1. YRhTe (space group F-43m): r2SCAN meta-GGA atomic volume 22.9 Å3/atom